Task: estimate the a collision-limit estimate on r2SCAN-D4//PBE0-D3(BJ) result for the gas-phase reaction SiH2Br2 → SiH2Br + Br (remark: not checked against measurements).
Answer: log10 of an upper bound on the high-pressure rate constant in s⁻¹ at 200 °C -24.2, log10 of an upper bound on the high-pressure rate constant in s⁻¹ at 300 °C -17.1 and log10 of an upper bound on the high-pressure rate constant in s⁻¹ at 400 °C -12.0

Q: What does a collision-limit estimate on ωB97M(2)//PBE0-D3(BJ) give for the gas-phase reaction SnF4(AsH3) → SnF4 + AsH3 (remark: not checked against measurements; at the collision or kT/h limit)?
A: The log10 of an upper bound on the high-pressure rate constant in s⁻¹ at 400 °C is 13.1.

Task: estimate the a collision-limit estimate on ωB97M(2)//PBE0-D3(BJ) result for the gas-phase reaction Si(NH2)(NMe2)3 → Si(NMe2)3 + NH2 (remark: not checked against measurements).
Answer: log10 of an upper bound on the high-pressure rate constant in s⁻¹ at 200 °C -32.6, log10 of an upper bound on the high-pressure rate constant in s⁻¹ at 300 °C -23.7 and log10 of an upper bound on the high-pressure rate constant in s⁻¹ at 400 °C -17.4

Task: estimate the a collision-limit estimate on CCSD(T)//PBE0-D3(BJ) result for the gas-phase reaction Te(NEtMe)2 → Te(NEtMe) + NEtMe (remark: not checked against measurements).
Answer: log10 of an upper bound on the high-pressure rate constant in s⁻¹ at 200 °C 1.0, log10 of an upper bound on the high-pressure rate constant in s⁻¹ at 300 °C 4.4 and log10 of an upper bound on the high-pressure rate constant in s⁻¹ at 400 °C 6.8

Task: estimate the a collision-limit estimate on ωB97M-V//PBE0-D3(BJ) result for the gas-phase reaction GaMe3(OMe2) → GaMe3 + Me2O (remark: not checked against measurements).
Answer: log10 of an upper bound on the high-pressure rate constant in s⁻¹ at 200 °C 12.0 and log10 of an upper bound on the high-pressure rate constant in s⁻¹ at 300 °C 13.0

Task: estimate the a collision-limit estimate on ωB97M(2)//PBE0-D3(BJ) result for the gas-phase reaction ZnMe(NHMe) → ZnMe + NHMe (remark: not checked against measurements).
Answer: log10 of an upper bound on the high-pressure rate constant in s⁻¹ at 200 °C -18.4, log10 of an upper bound on the high-pressure rate constant in s⁻¹ at 300 °C -12.1 and log10 of an upper bound on the high-pressure rate constant in s⁻¹ at 400 °C -7.6

Q: What does a collision-limit estimate on PBE0-D3(BJ) give for the gas-phase reaction RhCl(PF3)2 → RhCl(PF3) + PF3 (remark: not checked against measurements; spin-orbit coupling is treated only roughly; a ground state's spin is unsure)?
A: The log10 of an upper bound on the high-pressure rate constant in s⁻¹ at 200 °C is -2.8, the log10 of an upper bound on the high-pressure rate constant in s⁻¹ at 300 °C is 1.1 and the log10 of an upper bound on the high-pressure rate constant in s⁻¹ at 400 °C is 3.8.

Task: estimate the a collision-limit estimate on CCSD(T)//PBE0-D3(BJ) result for the gas-phase reaction WCl5(NHMe) → WCl5 + NHMe (remark: not checked against measurements; spin-orbit coupling is treated only roughly).
Answer: log10 of an upper bound on the high-pressure rate constant in s⁻¹ at 200 °C -6.3, log10 of an upper bound on the high-pressure rate constant in s⁻¹ at 300 °C -2.0 and log10 of an upper bound on the high-pressure rate constant in s⁻¹ at 400 °C 1.0